SiBr2I* → SiBrI* + Br* on Si-terminated TiSi(210) (b < c < a) by r2SCAN+rVV10//rev-vdW-DF2 (remark: the same calculation in rev-vdW-DF2 missed its lab check; the saddle is mainly another motion than the bond's breaking) -> activation barrier from the adsorbed reactant 0.09 eV
gas-phase reaction GaMe2(NMe2) → GaMe2 + NMe2 by CCSD(T)//PBE0-D3(BJ) (remark: not checked against measurements) -> bond dissociation enthalpy at 298 K 347.7 kJ/mol
Ni(111) with an adlayer of B atoms, slab area 0.85 × 10⁻¹⁴ cm² per cell by RPBE//rev-vdW-DF2 (remark: not checked against measurements; the surface itself rearranges; lies above a mixture of thinner and denser layers in rev-vdW-DF2; may be far too high, as forms that rebuild the surface were set aside) -> mean formation energy per adsorbate (9.4 per nm², against BH3(g) and H2(g)) -1.04 eV
interstitial B at the Σ3 (112)[1-10] symmetric tilt grain boundary in fluorite CoSi2, one solute atom per 1.04 nm² by r2SCAN (remark: not checked against measurements) -> segregation energy from an interstitial site in bulk CoSi2 (negative if bound) (most stable site) -1.50 eV
gas-phase electron-impact dissociative ionization TiO + e⁻ → Ti⁺ + O + 2e⁻ by r2SCAN-D4//ωB97X-D3(BJ) (remark: not checked against measurements) -> thermochemical threshold energy at 0 K 13.77 eV
Mo(110) (clean surface), reaction MoOCl4 → MoOCl4* (between the inhibitors) at a full inhibitor layer of butanal (bound by butanal → C4H7O* + ½ H2; 5.9 per nm²), less one molecule per cell,, 1.54 nm² of surface per supercell by r2SCAN+rVV10 (remark: not checked against measurements; other bonds change too) -> reaction energy (from the separated reactants to the adsorbed products) -2.78 eV
clean GaN(000-1)-(2×2) with Ga adatoms, neutral C atom on N's site, slab model with a 1.05 nm² lateral cell by HSE06-D3(BJ)//r2SCAN+rVV10 (remark: r2SCAN+rVV10 missed its lab check; the polar slab has an unscreened field) -> segregation energy from the fifth atomic layer to the top atomic layer (a site that bears an adatom) (negative if favourable) -0.95 eV, segregation energy from the fifth atomic layer to the top atomic layer (a threefold site) (negative if favourable) -0.82 eV, segregation energy from the fifth atomic layer to the third atomic layer (negative if favourable) -0.37 eV
the gas-phase reaction Hf(NEtMe)(OMe)3 → Hf(NHMe)(OMe)3 + C2H4 by transition-state theory on ωB97M-V//PBE0-D3(BJ) (remark: not checked against measurements) -> log10 of the high-pressure rate constant in s⁻¹ (200 °C) -18.3, log10 of the high-pressure rate constant in s⁻¹ (300 °C) -12.8, log10 of the high-pressure rate constant in s⁻¹ (400 °C) -9.0
InGaZnO4 (P2/m, #10), nitrogen–nitrogen defect pair (N_O–N_O), Ga and Zn ordered in rows, charge +3, C1 symmetry, atom: the other of the defect's two N, with 1 N and 1 Ga as neighbours by r2SCAN (remark: further local modes may be missing) -> single-atom (Einstein) wavenumber (stiffest axis, with all other atoms held) 1324 cm-1, single-atom (Einstein) wavenumber (middle axis, with all other atoms held) 497 cm-1, single-atom (Einstein) wavenumber (softest axis, with all other atoms held) 234 cm-1
β-Si3N4, substitutional bismuth on the silicon site, energetically preferred configuration in each charge state by DD-r2SCAN (remark: not checked against measurements) -> transition level above valence band (-1/-2) 5.43 eV, pressure coefficient of the transition level's height above the valence band (-1/-2) 6 meV/GPa, pressure coefficient of the transition level's depth below the conduction band (-1/-2) 8 meV/GPa
extra Li atom in amorphous sp²-bonded BN, +1 charge state, average over supercells by RPA on r2SCAN's orbitals (remark: not checked against measurements; the glass is a bond-switching model; from 1 of 3 cells) -> change from r2SCAN in the barrier to migrate 10 Å from its lowest site -0.01 eV
a-SiO2 surface, OH coverage 4.1 nm⁻², etch step (*O)Si(OH)3 + H2O(g) → *OH + Si(OH)4(g) (H2O breaking the last Si-O back bond; once the site has reacted with 1 H2O), at one SiO₄ unit with initial-state Si–O distances of 1.61, 1.62, 1.63 and 1.64 Å, lateral cell area 1.45 nm² by RPBE//r2SCAN+rVV10 (remark: not checked against measurements; one patch of a glass that a learned potential made; one site of one small amorphous model; the surface is metastable, as it has a lower form) -> adsorption energy before reaction (negative if bound) -0.35 eV, reaction energy (from the separated reactants to the separated products) -0.17 eV, reaction energy (from the separated reactants to the separated products, at the best site found) -0.26 eV, reaction energy (from the separated reactants to the adsorbed products, before desorption) -0.37 eV, desorption energy of the gaseous product 0.20 eV
perovskite (SrTiO3)_8 containing 4 substitutional Ca at Sr positions, one quasi-random cell, (001) film at -2% biaxial strain, space group P42mc, pseudocubic axes a ≤ b, single domain at 0 K and fixed strain by PBEsol (remark: the same calculation in r2SCAN+rVV10 missed its lab check; the perovskite cell's tilts and polarity may come from its cation order; for one orientation of the dopants; the cell is polar, so this may be a frozen ferroelectric's response; r2SCAN+rVV10 missed a lab check of how strain shifts anatase's soft mode; omits the quantum motion that keeps real SrTiO3 non-polar) -> polarization induced by 1 MV/cm (normal to the film, in the softer sense) 2.96 μC/cm², energy density stored at 1 MV/cm (normal to the film, in the softer sense) 1.49 J/cm³
lone Ni adatom on an octahedrally coordinated (1T) HfS2 monolayer, non-reacted adsorption configuration by PBEsol (remark: the same calculation in r2SCAN+rVV10 missed its lab check) -> binding energy against the free atom (positive if bound) 5.25 eV
an adlayer of RuCp on Ru(10-15), 1.69 nm² cell by rev-vdW-DF2 (remark: not checked against measurements) -> mean formation energy per adsorbate (4.1 per nm², against Ru(s), CH4(g) and H2(g)) 4.66 eV
gas-phase dissociative ionization e⁻ + GeMe(OH) → Ge(OH) + CH3⁺ + 2 e⁻ by CCSD(T)//ωB97X-D3(BJ) (remark: not checked against measurements) -> thermochemical threshold energy at 0 K 12.60 eV